Calculated properties

- Ni2CuTeO6 (P1): r2SCAN (remark: the magnetic order is undecided) net magnetization 0.00 μB per atom
- AgHgSBr (P2/m): HSE06 calculated energy gap 2.29 eV
- manganochromite (manganese(II) chromite), double counting: following, kelvin: 600: PBEsol+DMFT at 600 K magnetic-ion contribution to the states at the poorer edge of the DMFT gap (0 if there is no gap or a wide band sets it) 77 %, mean long-time local moment on manganese in dynamical mean-field theory 4.8 μ_B
- NbS2Cl2 (C2/m): r²SCAN+rVV10 exfoliation energy 15.0 meV Å⁻²